Calculated properties

DFT-r2SCAN gives a Ge dopant on a Si site in β-Si3N4 (neutral charge state) a nearest-neighbor Ge–N distance (4 N atoms) of 1.83 Å and a radial force constant kr between Ge and each of its 4 nearest N neighbours of 17.0 eV/Å².